Calculated properties

According to r2SCAN, orthorhombic Al2InP3 (Cmc21, #36) has an incompressibility of 83 GPa.
According to r2SCAN, orthorhombic InMn2N (Cmcm, #63) has an incompressibility of 64 GPa.
At the r2SCAN level, WMo2Ni3Pd3 (Ama2) shows an incompressibility of 251 GPa.
According to r2SCAN, HgCd2ZnO4 (Pmn21) has an incompressibility of 111 GPa.
According to PBEsol, monoclinic InGaO3 (C2/m) has an incompressibility of 143 GPa.
At the r2SCAN+rVV10 level, CrTc9As19Te (Pm) shows an incompressibility of 138 GPa.
At the r2SCAN+rVV10 level, triclinic Na2O9Ti4 (P-1, #2) shows an incompressibility of 99 GPa.
At the r2SCAN level, tetragonal InKLaNaPb4 (P4/mmm, #123) shows an incompressibility of 33 GPa.
At the r2SCAN level, cubic F6K3Sc (Ia-3, #206) shows an incompressibility of 35 GPa.
At the r2SCAN level, triclinic Ca7O10Sc2 (P-1, #2) shows an incompressibility of 118 GPa.
According to r2SCAN, hexagonal Bi4CaO13Si3 (P63, #173) has an incompressibility of 83 GPa.
According to r2SCAN, orthorhombic CsS2Se3Ta3Te (Amm2, #38) has an incompressibility of 35 GPa.
According to LDA, hexagonal Ge2Rh3Sn (P6/mmm, #191) has an incompressibility of 185 GPa.
According to r2SCAN, orthorhombic CsGe2Pt2 (Imma, #74) has an incompressibility of 40 GPa.
According to r2SCAN+rVV10, rhombohedral AgAsBr5Ca2Y (R-3m, #166) has an incompressibility of 22 GPa.
According to r2SCAN, monoclinic AgAs4Ca2Cd2Mg (C2/m, #12) has an incompressibility of 56 GPa.